Computed values

ZrV2C2 (space group R-3m) by r2SCAN+SOC => energy of formation -0.65 eV/atom
tetragonal SrZrO3 (space group I4/mcm) by r2SCAN+D3(BJ)-ATM => energy of formation -3.63 eV/atom; vs experiment: SrZrO3 (Pnma): formation enthalpy = -422.6 kcal/mol (298 K)
Rb2TeO4 (space group I4/mmm) by LDA (remark: doubtful: it includes the strain energy of another functional's geometry) => energy of formation -1.70 eV/atom
AuGaSSe (space group I212121) by r²SCAN => energy of formation -0.42 eV/atom
ordered In1.5Al0.5S3 (space group Cm, #8) by r2SCAN+D4 => energy of formation -0.93 eV/atom
TaMoCN (space group R3m) by HSE06 => energy of formation -0.48 eV/atom
Ti3Mo2Co (space group P4/mmm, #123) by PET-OMat-S (machine-learned potential) => energy of formation -0.17 eV/atom
GaAlNP (space group R3m) by TPSS => energy of formation -0.41 eV/atom